DFT results

WNb3O8 (Cmmm) / r2SCAN meta-GGA / cell parameter a 6.987 Å / unit cell dimension b 7.019 Å / lattice constant c 5.697 Å / mass density 7.020 g/cc / mean distance to the closest neighbouring atom 1.999 Å
InAlBi2 (Pmmm) / PET-OMAD-S (machine-learned potential) / volume 27.1 Å^3/atom
LaAgO2 (R-3m), lattice parameters set to NaLaO2 values / SevenNet-0+D3(BJ) (machine-learned potential) (remark: without LO-TO splitting) / highest Γ-point phonon frequency 413 1/cm
CuPt-type GaInP2, at 0.5 GPa / DFT (PBEsol) / cell parameter a 3.989 Å / lattice constant c 19.64 Å / mass density 4.537 g/cc / mean distance to the closest neighbouring atom 2.397 Å / distance from phosphorus to the closest atom in its first coordination shell 2.343 Å / largest P–ligand distance in the first coordination shell 2.536 Å
Ta5NbV2C8 (P2/m) / r2SCAN meta-GGA / volume 10.7 Å^3/atom
TeSe3 (P4/mmm), +1.6% uniaxial strain parallel to [001] / PET-OMAD-S (machine-learned potential) (remark: without LO-TO splitting) / highest Γ-point phonon frequency 146 1/cm
GeSiN2O (Cc), +3% biaxial (001) strain at constant perpendicular cell length / DFT (PBE) / calculated bandgap 3.05 eV
GeBiInTe4, two-dimensional structure, both in-plane lattice constants changed by +1% / DFT (PBE) / calculated smallest direct gap 0.722 eV